Calculated properties

* CrFeSTe (#156): GGA-PBEsol total magnetic moment per atom 0.02 μ_B/atom
* fcc Ni: LDA total magnetic moment per atom 0.58 μ_B/atom; vs experiment: saturation moment per atom 0.606 μB (extrapolated to 0 K)
* B8 FeO (#194): HSE total magnetic moment per atom 0.00 μ_B/atom
* Zr3V2S2Se8 (P3m1): LDA total magnetic moment per atom 0.14 μ_B/atom
* CuSnO2 (I4mm): r²SCAN (remark: doubtful) total magnetic moment per atom 0.24 μ_B/atom
* V4S7Se (#160), on the lattice of Hf4S7Se: r²SCAN total magnetic moment per atom 0.33 μ_B/atom
* cubic perovskite KCoF3: PW91 (remark: not the ground state) total magnetic moment per atom 0.00 μ_B/atom
* HgV2P4O14 (#2), -1% biaxial strain in the (010) plane: r²SCAN total magnetic moment per atom 0.19 μ_B/atom
* eta-Fe5Si3, +2% biaxial strain in the (0001) plane, other dimensions held: RPBE total magnetic moment per atom 1.08 μ_B/atom; vs experiment: unstrained Fe5Si3 (D8_8 (Mn5Si3 type), P63/mcm): saturation moment per atom 0.606 μB (0 K)
* Ba2HfVO6 (P4/mmm): GGA-PBE total magnetic moment per atom 0.10 μ_B/atom
* vanadium manganese silicide (VMn2Si12) (#15): GGA-PBE total magnetic moment per atom 0.06 μ_B/atom
* Co3Ni5B4 (Amm2), -1% biaxial strain in the (001) plane: GGA-PBEsol total magnetic moment per atom 0.14 μ_B/atom